Computed values

surface obtained by adding 13.5 F atoms per nm² to pristine Si(100) with tilted dimers in p(2×2) order, one impact of a neutral 35 eV Ar atom, incident along the normal, aimed at a point 0.1 Å from the highest Si atom, on a line that passes 1.30 Å from F 0.8 Å above the top and 1.50 Å from F 0.6 Å above the top, slab at 0 K, depths below the host's highest atom, negative above it | r²SCAN molecular dynamics (remark: one trajectory, not a mean) | distance from the projectile to its nearest atom (at 1 fs) 3.23 Å | distance from the projectile to its nearest atom (at 6 fs) 2.65 Å | distance from the projectile to its nearest atom (at 11 fs) 2.13 Å | distance from the projectile to its nearest atom (at 16.4 fs) 1.77 Å | distance from the projectile to its nearest atom (at 21.8 fs) 1.46 Å | distance from the projectile to its nearest atom (at 27.8 fs) 1.80 Å
hydroxylated monoclinic-HfO2(-111) carrying 2.3 terminal and 2.3 bridging OH/nm², after 3.1/nm² substitutions of Cl for OH, one impact of a neutral 25 eV Ar atom, incident along the normal, on a line that passes 0.33 Å from Hf 1.4 Å below the top and 1.66 Å from O 0.9 Å below the top, slab at 0 K, depths below the host's highest atom, negative above it | r²SCAN molecular dynamics (remark: one trajectory, not a mean) | distance from the projectile to its nearest atom (at 38 fs) 2.05 Å | distance from the projectile to its nearest atom (at 47 fs) 2.83 Å | distance from the projectile to its nearest atom (at 56 fs) 2.97 Å | distance from the projectile to its nearest atom (at 65 fs) 3.05 Å | distance from the projectile to its nearest atom (at 83 fs) 3.53 Å | distance from the projectile to its nearest atom (at 92 fs) 3.96 Å
rearranged form of amorphous Al2O3 with F, one impact of a neutral 15 eV Ar atom, incident along the normal, aimed at a point 0.1 Å from the highest atom, which is F, on a line that passes 0.07 Å from F 1.3 Å above the top and 0.98 Å from Al at the top, slab at 0 K, depths below the host's highest atom, negative above it | r²SCAN molecular dynamics (remark: one trajectory, not a mean; a learned potential made the glass) | distance from the projectile to its nearest atom (at 1.3 fs) 3.24 Å | distance from the projectile to its nearest atom (at 8.9 fs) 2.59 Å | distance from the projectile to its nearest atom (at 16.7 fs) 1.98 Å | distance from the projectile to its nearest atom (at 24 fs) 1.68 Å | distance from the projectile to its nearest atom (at 28 fs) 1.75 Å | distance from the projectile to its nearest atom (at 63.1 fs) 3.28 Å
(0001) face of α-quartz SiO2 bearing 9.7 geminal Si–OH per nm², after 5.6 HCl per nm² were added, one impact of a neutral 25 eV Ar atom, incident along the normal, aimed at a point 0.1 Å from the highest Si atom, on a line that passes 1.22 Å from Cl 0.6 Å above the top and 0.10 Å from Si 1.1 Å below the top, slab at 0 K, depths below the host's highest atom, negative above it | r²SCAN molecular dynamics (remark: one trajectory, not a mean) | distance from the projectile to its nearest atom (at 1.2 fs) 3.68 Å | distance from the projectile to its nearest atom (at 7.1 fs) 3.07 Å | distance from the projectile to its nearest atom (at 13 fs) 2.50 Å | distance from the projectile to its nearest atom (at 19 fs) 2.03 Å | distance from the projectile to its nearest atom (at 24.1 fs) 1.87 Å | distance from the projectile to its nearest atom (at 26.9 fs) 1.92 Å